First-principles data

Q: What does DFT-r2SCAN give for Nb4VMn5 (P4/mmm)?
A: The near-Fermi-level density of states (DOS, window half-width ≈ 0.2 eV) is 0.283 states/eV per atom.

Task: estimate the DFT-PBEsol result for HfTi$_{3}$P$_{5}$ (Cm).
Answer: formation enthalpy -0.99 eV/atom

Q: What does DFT-r2SCAN give for Rh$_{3}$Ga$_{2}$Al$_{2}$ (R$\bar{3}$m)?
A: The unit cell dimension a is 4.186 Å and the cell length c is 20.32 Å.

Task: estimate the DFT-r2SCAN result for Y$_{3}$NbRu$_{4}$ (P4/mmm).
Answer: formation enthalpy -0.35 eV/atom